Simulation summary

With r²SCAN+rVV10, we obtain for Mo(CO)6 adsorbed on a full inhibitor layer of (dimethylamino)dimethyl(octyl)silane (bound by SiMe2(nOct)(NMe2) → SiC11H26N* + CH3*; 1.3 per nm²), less one molecule per cell, on bare W(110) surface (1.48 nm² of surface per supercell) a nearest-neighbor distance from the molecule's O to surface W of 2.32 Å, a height of the precursor Mo atom above the topmost heavy atom of the undisturbed layer of 1.4 Å and a net QTAIM (Bader) charge of the adsorbed species of -0.18 e. Calculations on the reaction O-H* + MoF6 → O-MoF5* + HF (with that O pulled off the surface) on OH-terminated monoclinic HfO2(-111) (2.3 terminal and 2.3 bridging OH nm⁻²) (1.31 nm² of surface per supercell) with ωB97M-V//r²SCAN+rVV10 (remark: not checked against measurements) yield a reaction energy to the fully separated products, referenced to the separated reactants of -3.01 eV. Calculations on the reaction MoCl5 → MoCl4* + Cl* at a full inhibitor layer of benzoic acid (bound by PhCOOH → C7H5O2* + ½ H2; 5.6 per nm²), less one molecule per cell, on TiN (100), bare (1.78 nm² of surface per supercell) with optB88-vdW//r²SCAN+rVV10 (remark: not checked against measurements; the top may be a constrained point on the way into the layer) yield a transition-state energy relative to the separated reactants of 1.47 eV and an ETS(inhibited) − ETS(uninhibited), each at its best site of 6.54 eV. With optB88-vdW//r²SCAN+rVV10, we obtain for the reaction Hf(NMe2)4 → Hf(NMe2)3* + NMe2* (Hf(NMe2)4 = tetrakis(dimethylamido)hafnium) at a full inhibitor layer of 1-hexene (bound by BuCHCH2 → C6H11* + ½ H2; 4.4 per nm²), less one molecule per cell, on bare Ru(0001) surface (1.57 nm² of surface per supercell) (remark: not checked against measurements; a structure isn't fully relaxed; from a constrained structure, not a true saddle; the inhibitors move aside, over an unknown barrier) a transition-state energy relative to the separated reactants of 1.60 eV, an Ea from the adsorbed state of 2.96 eV and an ETS(inhibited) − ETS(uninhibited), each at its best site of 4.16 eV. Calculations on the reaction O-H* + SiH(NMe2)3 → O-SiH(NMe2)2* + HNMe2 (SiH(NMe2)3 = tris(dimethylamino)silane) at a full inhibitor layer of (dimethylamino)trimethylsilane (bound by SiMe3(NMe2) + H* → SiC3H9* + C2H7N; 0.7 per nm²) on methylated amorphous SiO2 (a model of SiOCH), with 2.8 Si-CH3 and 1.4 OH per nm² (1.45 nm² cell, gas at 10 Pa) with transition-state theory on HSE06-D3(BJ)//r²SCAN+rVV10 (remark: not checked against measurements; one patch of a glass that a learned potential made; the slab may have a lower form; with estimated vibrations) yield a log10 of the forward rate constant from the adsorbed state (s⁻¹) at 250 °C of -10.2. With RPBE//r²SCAN+rVV10, we obtain for H2O adsorbed on a full inhibitor layer of octylphosphonic acid (bound by OctPO3H2 → PC8H18O3* + ½ H2; 5.4 per nm²) on bare Cu(111) (1.48 nm² cell) (remark: r2SCAN+rVV10 missed its lab check on layers' densities and losses; includes a rearrangement of the surface) a molecular adsorption energy (negative if bound) of 0.90 eV.